{"formula": "HfO₂", "sg": "P2₁/c", "case": "baddeleyite structure, a < b < c, β = 100°, (011)[1̄00] shear, all other stress components relaxed", "xc": "r2SCAN", "true stress in shear at 17.5% strain [GPa]": 16.5}
{"formula": "bare non-crystalline InGaZnO₄", "case": "C atom (bonded to H, 2 C and Co; one of 5 alike) of intact adsorbed CoCp(CO)2, adsorption density 0.86 nm⁻²", "xc": "HSE06 ΔSCF on r2SCAN+rVV10 geometries", "remark": "not checked against measurements; one small patch, and a learned potential made the glass; a bond of the surface opens", "core-level C 1s binding-energy shift (relative to C bonded to H, 2 C and Co in gaseous CoCp(CO)2) [eV]": -0.02}
{"formula": "polar orthorhombic ZrO₂ whose cation sites are 6.25% Gd and 3.12% Si, with 1.56% of the O sites vacant to compensate", "case": "fully relaxed (zero stress), one Zr₂₉Gd₂SiO₆₃ SQS realization, single ferroelectric domain, Voigt axes 1 ∥ long lattice vector and 3 ∥ P counted from fluorite", "xc": "PBEsol", "remark": "not checked against measurements", "piezoelectric coefficient d31 [pm/V]": 1.4, "piezoelectric coefficient d32 [pm/V]": -3.1, "piezoelectric coefficient d15 [pm/V]": 4.4, "piezoelectric coefficient d24 [pm/V]": 16.9}
{"formula": "amorphous Al₂O₃ with 7.2 OH/nm²", "case": "reaction [C2H3O2]* + MoCp2H2 → H* + [C2H3O2]MoH(C5H5)2* (MoCp2H2 = bis(cyclopentadienyl)dihydridomolybdenum) at a full inhibitor layer of acetic acid (bound by AcOH + OH* → C2H3O2* + H2O; 5.4 per nm²), less one molecule per cell,, supercell area 1.11 nm², p_gas = 10 Pa", "xc": "transition-state theory on r2SCAN+rVV10", "remark": "not checked against measurements; from a constrained structure, not a true saddle; one patch of a glass that a learned potential made; the reference layer relaxed to a lower form; the slab has a lower form; with estimated vibrations", "activation energy for reaction out of the adsorbed state from the Arrhenius equation at 250 °C [eV]": 2.08, "log₁₀ of the Arrhenius prefactor for the surface reaction starting from the adsorbed state, in s⁻¹, at 250 °C": 12.3, "log k (base 10, k in s⁻¹) for the surface reaction from the adsorbed state at 250 °C": -7.8, "lg(k_rev/s⁻¹), T = 250 °C": 11.4, "lg(rf / s⁻¹) per site, reverse reaction excluded, T = 250 °C": -14.1}